First-principles data

Mg on Si's site next to interstitial H in α-quartz SiO2 (P3221) (charge 0, spin 1/2, about C1 symmetry, nucleus: H with 1 O at 0.97 Å, part of the defect, 2.61 Å from the atom with the most spin) was studied in DD-PBE0 on HSE06 geometries, where its isotropic ¹H hyperfine coupling a equals 0.08 MHz, its axial ¹H hyperfine coupling b (A∥ = a + 2b) equals 2.30 MHz and its net spin on the atom (in its Voronoi cell) equals -0.002 electrons.
Cleavage through a sheet of interstitial H in the (10-10) plane of silicon nitride (Si3N4) (P63/m) (β-Si3N4-type structure, 4.53 H per nm² or 1 per primitive cell of the plane, neutral cell, cut between atomic planes 1.24 Å apart, with Si outermost on both sides, with H in the crystal before cleaving) was studied in r2SCAN meta-GGA, where its Bader charge of H equals 0.41 e, its shortest H-N distance equals 1.04 Å, its magnetic moment of H equals 0.03 μB and its expansion normal to the sheet equals 0.00 Å.
Within HSE06 hybrid DFT, the Cl-C pair (Cl_i–C_Si) in silicon (Si) (in its lowest form at each charge) is found to have a relaxation volume (charge +1, Fermi level at the valence band top) of -4.5 Å³, a relaxation volume (charge +1, Fermi level at the conduction band bottom) of -7.4 Å³, a slope of the formation energy with tensile biaxial strain in the (001) plane (charge +1, Fermi level at the valence band top, minimum over orientations) of 17 meV/%, a slope of the formation energy with tensile biaxial strain in the (001) plane (charge +1, Fermi level at the valence band top, maximum over orientations) of 47 meV/%, a slope of the formation energy with tensile strain under uniaxial stress along [110] (charge +1, Fermi level at the valence band top, minimum over orientations) of -71 meV/% and a slope of the formation energy with tensile strain under uniaxial stress along [110] (charge +1, Fermi level at the valence band top, maximum over orientations) of 100 meV/%.
Within PBEsol ΔSCF on r²SCAN geometries, the Li-S pair (Li_i–S_O) in zinc oxide (ZnO) (charge +1, atom: Li with 3 O at 1.93 to 1.94 Å, 6 Zn at 2.42 to 2.50 Å and 1 S at 2.57 Å, part of the defect) (remark: such values missed their lab check, which had only other elements) is found to have a core-level Li 1s binding-energy shift (relative to Li on Zn's site at charge -1) of 2.29 eV.